DFT results

## GdAuAl4Ge2 (R-3m), 155Gd Mössbauer spectrum
DFT (r2SCAN) results
Gd isomer shift relative to the SmPd3 source: 0.58 mm/s
Gd quadrupole coupling constant: 0.60 mm/s
main component V_zz of the EFG tensor at Gd: 1.35 ×10²¹ V/m²
(V_xx − V_yy)/V_zz at the Gd site: 0.00

## argyrodite Li6O(PO4)Cl
DFT (r2SCAN) results
B/G ratio: 2.25
P-wave velocity V_P: 6.80 km/s
shear sound velocity: 3.59 km/s
average sound velocity: 4.02 km/s
Debye temperature T_D: 544 K
lower limit of lattice thermal conductivity: 1.6 W/(m·K)

## Sc4Pd3Zn2 (C2/m)
DFT (r2SCAN) results
ρλ along the worst axis: 19.5 ×10⁻¹⁶ Ω m²

## NH4CdBr3 (Pnma)
r2SCAN+rVV10 results
m*_DOS (electrons): 0.33 m0
conduction band effective density of states N_c at room temperature: 4.8e+18 cm^-3
ΔE to next CB: 0.56 eV
hole mass: 2.2 m0
valence band DOS mass: 5.5 m0
300 K effective density of valence-band states N_V: 3.2e+20 cm^-3

## TbTmS2Cl2 (Pmm2)
r2SCAN+rVV10 results
nearest-neighbour Tm–Cl distance: 2.62 Å
nearest-neighbour Tb–Cl distance: 2.66 Å
nearest-neighbour Tm–S distance: 2.69 Å
nearest-neighbour Tb–S distance: 2.70 Å

## AgRhS2 (R-3m)
DFT (r2SCAN) results
electron band mass: 0.32 m0

## Mg2Ag3Sn2 (Immm)
DFT (r2SCAN) results
DOS(E_F) (with SOC): 0.31 per eV per atom

## CaAgGe (Pnma)
DFT (r2SCAN) results
average Bader volume of Ca: 14.1 Å3
average Bader volume of Ag: 24.5 Å3
average Bader volume of Ge: 25.8 Å3

## Rb2Ce2PaSe6 (C2/m)
r2SCAN+rVV10 results
energy separation to the next valence band of the same spin: 1.78 eV
energy offset to the valence-band maximum of the other spin channel: 0.19 eV

## Ti2NiOsSb2 (I-42d)
r2SCAN shifted to the HSE06 gap results
calculated absorption edge offset above E_g: 0.44 eV
direct absorption onset at α = 10 μm⁻¹: 1.79 eV
589 nm absorption coefficient due to k-conserving transitions: 40 per μm
photovoltaic efficiency limit of a 0.5 μm film from direct optical transitions: 19.5 %

## Cs2K2IrO6 (C2/m)
DFT (r2SCAN) results
average Bader volume of Cs: 33.7 Å3
average Bader volume of K: 19.2 Å3
average Bader volume of Ir: 9.9 Å3
average Bader volume of O: 16.1 Å3

## LaNi4P2 (P42/mnm)
DFT (r2SCAN) results
ρλ along the worst axis: 17.5 ×10⁻¹⁶ Ω m²

## YPtAuGa2 (P4/nmm)
DFT (r2SCAN) results
ε″ (interband, 3 eV): 8.3
ε″ (interband, 5 eV): 7.3

## Mg14TiVO16 (Pmmm)
r2SCAN+U results
main component V_zz of the EFG tensor at Ti: -5.68 ×10²¹ V/m²
(V_xx − V_yy)/V_zz at the Ti site: 0.11
magnitude of the Ti quadrupole coupling constant: 33.9 MHz
highest nuclear quadrupole resonance frequency of titanium: 7.26 MHz
main component V_zz of the EFG tensor at V: 1.07 ×10²¹ V/m²
(V_xx − V_yy)/V_zz at the V site: 0.60

## Y2Co3Sn5 (Cmc21)
DFT (r2SCAN) results
average Bader volume of Y: 15.7 Å3
average Bader volume of Co: 16.5 Å3
average Bader volume of Sn: 23.3 Å3

## CrF3 (R-3c)
GW (G₀W₀@r2SCAN) results
calculated bandgap: 5.9 eV

## azurite Cu3(CO3)2(OH)2
DFT (r2SCAN) results
stiffness coefficient c44: 35.7 GPa
stiffness coefficient c55: 26.7 GPa
stiffness coefficient c66: 19.2 GPa
stiffness coefficient c15: 23.0 GPa
stiffness coefficient c25: 11.5 GPa
stiffness coefficient c35: 3.0 GPa

## ScHf2Co (Pnma)
DFT (r2SCAN) results
reflectance at 450 nm: 52 %
reflectance at 550 nm: 55 %
reflectance at 633 nm: 56 %
reflectance at 650 nm: 56 %

## LaNi2RhGa4 (R-3m)
DFT (r2SCAN) results
4d orbital population per Rh atom (occupied states): 8.4
DOS-weighted average of E − E_F over occupied Rh 4d states: -3.08 eV
4s orbital population per Ga atom (occupied states): 1.1
DOS-weighted average of E − E_F over occupied Ga 4s states: -6.91 eV
4p orbital population per Ga atom (occupied states): 2.2
DOS-weighted average of E − E_F over occupied Ga 4p states: -3.58 eV

## HfTiSb (P4/nmm)
DFT (r2SCAN) results
L*: 77
a* value: -1
color parameter b*: 6
CIELAB chroma C*: 6

## Ni3Pt4In (Pmma)
DFT (r2SCAN) results
ρλ along the worst axis: 16.6 ×10⁻¹⁶ Ω m²
degree of spin polarization of the current: 70 %

## Ba2Au3ZnSb4 (P-4m2)
r2SCAN+rVV10 results
reflectance at 450 nm: 48 %
reflectance at 550 nm: 46 %
reflectance at 633 nm: 46 %
reflectance at 650 nm: 47 %

## ordered SrTa0.5Nb0.5O3 (Fm-3m)
DFT (r2SCAN) results
σ_abs/V for a small spherical nanoparticle in water at λ = 400–700 nm: 20 μm²/μm³
σ_abs/V for a small spherical nanoparticle in water at λ = 700–1350 nm: 47 μm²/μm³

## Li5Cu(PO4)2 (Pm)
DFT (r2SCAN) results
average Bader volume of Li: 3.0 Å3
average Bader volume of Cu: 13.3 Å3
average Bader volume of P: 2.8 Å3
average Bader volume of O: 15.4 Å3

## Nb3WMn4 (Pmmm)
DFT (r2SCAN) results
ε″ (interband, 0.5 eV): 17
ε″ (interband, 0.75 eV): 17
ε″ (interband, 1 eV): 23
ε″ (interband, 1.25 eV): 28
ε″ (interband, 1.5 eV): 36
ε″ (interband, 2 eV): 48

## Mn2CoGe (Imm2)
DFT (r2SCAN) results
compression modulus: 114 GPa

## Ba2Pd6BiTe (C2/m)
r2SCAN+rVV10 results
average Bader volume of Ba: 27.1 Å3
average Bader volume of Pd: 22.0 Å3
average Bader volume of Bi: 27.6 Å3
average Bader volume of Te: 26.7 Å3

## MoRh6Ir2 (C2/m)
DFT (r2SCAN) results
stiffness coefficient c11: 529 GPa
stiffness coefficient c12: 221 GPa
stiffness coefficient c13: 159 GPa
stiffness coefficient c22: 474 GPa
stiffness coefficient c23: 221 GPa
stiffness coefficient c33: 529 GPa

## Y3Co7B2 (R-3m)
DFT (r2SCAN) results
highest spin moment in any atom-centred sphere: 1.67 μ_B

## BaPdGa2Ge (I4mm)
DFT (r2SCAN) results
Drude plasma frequency: 5.16 eV
Fermi velocity v_F (rms): 7.37 ×10⁵ m/s
bulk resistivity × electron mean free path: 14.1 ×10⁻¹⁶ Ω m²
ω_p,min: 4.19 eV
largest principal plasma frequency: 5.59 eV
resistivity × MFP along the best axis: 12.0 ×10⁻¹⁶ Ω m²

## NiPd4AlAs (P4/mmm)
DFT (r2SCAN) results
magnitude of the Al quadrupole coupling constant: 2.48 MHz
highest nuclear quadrupole resonance frequency of aluminum: 0.743 MHz
main component V_zz of the EFG tensor at As: 0.15 ×10²¹ V/m²
(V_xx − V_yy)/V_zz at the As site: 0.00
magnitude of the As quadrupole coupling constant: 1.14 MHz
highest nuclear quadrupole resonance frequency of arsenic: 0.571 MHz

## ScMg4Ga5 (P4/mmm)
DFT (r2SCAN) results
3d orbital population per Sc atom (occupied states): 2.0
DOS-weighted average of E − E_F over occupied Sc 3d states: -1.85 eV
4s orbital population per Ga atom (occupied states): 1.5
DOS-weighted average of E − E_F over occupied Ga 4s states: -6.16 eV
4p orbital population per Ga atom (occupied states): 2.7
DOS-weighted average of E − E_F over occupied Ga 4p states: -3.03 eV